DFT results

Within r2SCAN, the palladium iridium telluride Pd2IrTe4 (C2/m, #12) is found to have a number of 5p electrons per tellurium atom in filled states of 4.1 and an occupied Te 5p band centre relative to E_F of -3.96 eV.
intermetallic Nb3Mo4 (R-3, #148) was studied in r2SCAN, where its number of 4d electrons per niobium atom in filled states equals 4.2, its occupied Nb 4d band centre relative to E_F equals -2.20 eV, its number of 4d electrons per molybdenum atom in filled states equals 5.2 and its occupied Mo 4d band centre relative to E_F equals -2.18 eV.
Within r2SCAN, Mg4NiCu (P4/mcc) is found to have a number of 3d electrons per nickel atom in filled states of 9.1, an occupied Ni 3d band centre relative to E_F of -1.61 eV, a number of 3d electrons per copper atom in filled states of 9.9 and an occupied Cu 3d band centre relative to E_F of -3.30 eV.
Within r2SCAN, the barium magnesium tantalum oxide Ba4MgTa10O30 (Imm2, #44) is found to have a number of 5p electrons per barium atom in filled states of 5.9, a mean energy of the filled barium 5p states measured from the valence band edge of -10.68 eV, a number of 5d electrons per tantalum atom in filled states of 2.3, a mean energy of the filled tantalum 5d states measured from the valence band edge of -3.80 eV, a number of 2p electrons per oxygen atom in filled states of 5.0 and a mean energy of the filled oxygen 2p states measured from the valence band edge of -2.38 eV.
C10H8N2O8 (P21/c, #14) was studied in r2SCAN+rVV10, where its number of 2p electrons per carbon atom in filled states equals 2.4, its mean energy of the filled carbon 2p states measured from the valence band edge equals -5.23 eV, its number of 1s electrons per hydrogen atom in filled states equals 0.4, its mean energy of the filled hydrogen 1s states measured from the valence band edge equals -6.68 eV, its number of 2p electrons per oxygen atom in filled states equals 4.7 and its mean energy of the filled oxygen 2p states measured from the valence band edge equals -3.62 eV.
the calcium silver chloride CaAgCl4 (I41md, #109) was studied in r2SCAN+rVV10, where its number of 4d electrons per silver atom in filled states equals 9.5, its mean energy of the filled silver 4d states measured from the valence band edge equals -3.20 eV, its number of 3p electrons per chlorine atom in filled states equals 5.6 and its mean energy of the filled chlorine 3p states measured from the valence band edge equals -2.16 eV.
Within r2SCAN, intermetallic SrCaAu10 (Pmmm, #47) is found to have a number of 5d electrons per gold atom in filled states of 9.8 and an occupied Au 5d band centre relative to E_F of -4.65 eV.
KNaAs2O6 (C2/c) was studied in r2SCAN, where its number of 2p electrons per oxygen atom in filled states equals 5.0 and its mean energy of the filled oxygen 2p states measured from the valence band edge equals -2.14 eV.
TaRuGe (Ima2) was studied in r2SCAN, where its number of 5d electrons per tantalum atom in filled states equals 4.0, its occupied Ta 5d band centre relative to E_F equals -3.25 eV, its number of 4d electrons per ruthenium atom in filled states equals 7.4, its occupied Ru 4d band centre relative to E_F equals -3.13 eV, its number of 4s electrons per germanium atom in filled states equals 1.3 and its occupied Ge 4s band centre relative to E_F equals -10.38 eV.
Within r2SCAN, the yttrium palladium phosphide YPd4P2 (Pnma, #62) is found to have a number of 4d electrons per yttrium atom in filled states of 2.0, an occupied Y 4d band centre relative to E_F of -3.13 eV, a number of 4d electrons per palladium atom in filled states of 9.2, an occupied Pd 4d band centre relative to E_F of -3.63 eV, a number of 3p electrons per phosphorus atom in filled states of 3.7 and an occupied P 3p band centre relative to E_F of -4.69 eV.
Within r2SCAN+U, SrNi4O8 (R-3m) is found to have a number of 3d electrons per nickel atom in filled states of 8.0, a mean energy of the filled nickel 3d states measured from the valence band edge of -4.11 eV, a number of 2p electrons per oxygen atom in filled states of 4.9 and a mean energy of the filled oxygen 2p states measured from the valence band edge of -3.79 eV.
the lanthanum gold zinc germanide LaAu2ZnGe (I-4m2, #119) was studied in r2SCAN, where its number of 3d electrons per zinc atom in filled states equals 10, its occupied Zn 3d band centre relative to E_F equals -7.61 eV, its number of 4s electrons per germanium atom in filled states equals 1.6, its occupied Ge 4s band centre relative to E_F equals -8.85 eV, its number of 4p electrons per germanium atom in filled states equals 3.2 and its occupied Ge 4p band centre relative to E_F equals -3.38 eV.